First-principles data

At the HSE06 on r²SCAN geometries level, an O atom (bonded to 1 In, 1 Ga and 1 Zn; 3.64 Å from the defect) at an O vacancy (charge +2; the missing O was bonded to 2 In and 2 Zn; nearest metals Zn at 2.3 Å, In at 2.5 Å, Zn at 3.1 Å, Ga at 3.3 Å and In at 3.3 Å) in low-density non-crystalline InGaZnO4 (mass density 5.24 g/cm³) (remark: such values missed their lab check; a learned potential made the glass) shows a quadrupole coupling C_Q of ¹⁷O of 6.50 MHz.
At the PBEsol on r²SCAN geometries level, an Ru atom occupying an Ta site in amorphous Ta50C25N25 (sample mean, one value per site) (remark: not checked against measurements; a learned potential made the glass; some hops end in hardly any well; sites were chosen for an easy hop of the host's atom) shows a barrier to hop into a neighbouring Ta vacancy of 0.96 eV and an activation energy of the vacancy hop relative to Ta's own (barrier difference less binding) of 0.15 eV.
At the r²SCAN + Boltzmann transport with a constant mean free path level, Re2C (P63/mmc) (r2SCAN structure) (remark: this method missed its lab check; the bands' parts of the mean Hall coefficient nearly cancel, so unequal scattering could change even its sign; so anisotropic that a polycrystal's value can lie far from the mean) shows an apparent carrier density from the size of the mean Hall coefficient at 295 K of 22.7 ×10²² cm⁻³ and a Hall mobility at 295 K per nm of mean free path of 0.250 cm²/(V s).
According to ωB97M-V//ωB97X-D3(BJ), the gas-phase oxidative addition Ru(dmbd)(CO)2 + Si2H6 → Ru(SiH3)2(dmbd)(CO)2 (dmbd: 2,3-dimethylbutadiene) has a Eckart tunneling factor at the highest transition state (100 °C) of 1, a Eckart tunneling factor at the highest transition state (200 °C) of 1, a Eckart tunneling factor at the highest transition state (300 °C) of 1 and a Eckart tunneling factor at the highest transition state (400 °C) of 1.
At the BEEF-vdW on rescaled rev-vdW-DF2 geometries level, subsurface interstitial O under the Al/Sc-terminated Al3Sc(111) surface (1.1 O atoms/nm², most stable site up to 2.15 Å deep) (remark: the same calculation in rev-vdW-DF2 missed its lab check on pure metals) shows an absorption energy (O taken from gaseous H2O minus H2, negative if exothermic) of -0.87 eV and an energy relative to O on the surface of 1.29 eV.
At the r²SCAN+rVV10 level, the reaction AlCH3(g) + H* → AlH(CH3)* (insertion in a surface bond) at a surface C atom on H-saturated 4H-SiC(000-1) (0.98 nm² surface cell) shows a Al-C distance at the transition state (a bond that the reaction forms) of 2.36 Å, a Al-H distance at the transition state (a bond that the reaction forms) of 1.59 Å, a C-H distance at the transition state (a bond that the reaction breaks) of 1.59 Å and a lower bound on the transition state's imaginary frequency of 1281 cm-1.
At the PBE0-D3(BJ)//ωB97X-D3(BJ) level, the gas-phase dissociative electron attachment e⁻ + InH2Ph → InH2⁻ + Ph (remark: not checked against measurements) shows a thermochemical threshold energy at 0 K of 1.75 eV.
At the RPBE on r²SCAN geometries level, slip by [001] on (010) in PtGe (Pnma) (between atomic planes 1.86 Å apart, axes b < a < c) (remark: not checked against measurements) shows a unstable stacking fault energy (relaxed only along the normal) of 1203 mJ/m².
According to CCSD(T)//ωB97X-D3(BJ), the gas-phase dissociative ionization e⁻ + PtBr2(CO) → PtBr2 + CO⁺ + 2 e⁻ (remark: not checked against measurements) has a thermochemical threshold energy at 0 K of 15.61 eV.
At the RPBE//rev-vdW-DF2 level, atomic C adlayer on Si-terminated Mo3Si(110) (surface cell area 1.35 nm²) (remark: not checked against measurements) shows a mean formation energy per adsorbate (0.7 per nm², against CH4(g) and H2(g)) of 2.74 eV.
According to scalar-relativistic Hartree-Fock, a single gas-phase pair of neutral Cl and Cd atoms (most stable electronic state found, E = 0 for the dissociated atoms) (remark: not checked against measurements; the basis may hold a barely bound electron too tightly) has an interaction energy (0.45 Å apart) of 2005.6 eV.
At the rev-vdW-DF2 level, HCl adsorbed on Rh(111) precovered with 4.0 Cl per nm² (1.01 nm² cell) (remark: this method missed its lab check on clean surfaces; an adsorbed state may be short-lived) shows an adsorption energy (negative if bound) of -0.31 eV and a change in adsorption energy from the clean surface (positive if weaker) of 0.02 eV.